Simulation summary

1. adsorbate-free Ru (0001) facet, B atom (in BCl2; bonded to 2 Cl, and to 3 Ru of the surface) of reacted BCl3 (split into BCl2 (on Ru) and Cl (on Ru)), coverage 0.99 per nm²: PBEsol ΔSCF on r2SCAN+rVV10 geometries (remark: its lab check passed, but had no case like this; other products may be lower) B 1s core-electron binding energy (CEBE) from E$_{F}$ on a scale anchored to one measured line 190.36 eV
2. Mo(110), with half a layer of O in threefold hollows (2×1), B atom (in BCl2; bonded to 2 Cl, and to O of the surface) of reacted BCl3 (split into BCl2 (on Mo and O) and Cl (on Mo)), coverage 0.89 per nm²: RPBE ΔSCF on r2SCAN+rVV10 geometries (remark: its lab check passed, but had no case like this; other products may be lower) B 1s core-electron binding energy (CEBE) from E$_{F}$ on a scale anchored to one measured line 192.05 eV
3. NH$_{2}$/NH-terminated a-Si$_{3}$N$_{4}$ (4.3 NH$_{2}$ nm⁻², 4.3 NH nm⁻²), B atom (bonded to 3 Cl, and to N of the surface) of intact adsorbed BCl3, coverage 0.86 per nm²: r2SCAN ΔSCF on r2SCAN+rVV10 geometries (remark: its lab check passed, but had no case like this; one small patch, and a learned potential made the glass; the surface is metastable, as it has a lower form) B 1s core ionization energy (relative to the vacuum level of the surface with no adsorbate, calibrated using one experimental peak) 196.33 eV
4. hydroxylated (0001) surface of α-Al$_{2}$O$_{3}$ with a bridging OH density of 15.3 nm⁻², B atom (in B2H5; bonded to 3 H and B, and to O of the surface) of the adsorbed product of the step O-H* + B2H6 → O-B2H5* + H2, coverage 0.73 per nm²: r2SCAN ΔSCF on r2SCAN+rVV10 geometries (remark: its lab check passed, but had no case like this; the product may have lower forms) B 1s core ionization energy (relative to the vacuum level of the surface with no adsorbate, calibrated using one experimental peak) 195.86 eV
5. adsorbate-free Ir (111) facet, B atom (in B2H3; bonded to 2 H and B, and to 2 Ir of the surface; one of 2 alike) of reacted B2H6 (split into B2H3 (on Ir) and 3 × H (on Ir)), coverage 0.98 per nm²: PBEsol ΔSCF on r2SCAN+rVV10 geometries (remark: its lab check passed, but had no case like this; other products may be lower) B 1s core-electron binding energy (CEBE) from E$_{F}$ on a scale anchored to one measured line 188.93 eV
6. hydroxylated m-ZrO$_{2}$($\bar{1}$11) at a bridging OH coverage of 4.5 nm⁻², B atom (in B2H6; bonded to 4 H, and to Zr of the surface) of reacted B2H6 (rearranged), coverage 0.75 per nm²: r2SCAN ΔSCF on r2SCAN+rVV10 geometries (remark: its lab check passed, but had no case like this; other products may be lower) B 1s core ionization energy (relative to the vacuum level of the surface with no adsorbate, calibrated using one experimental peak) 193.38 eV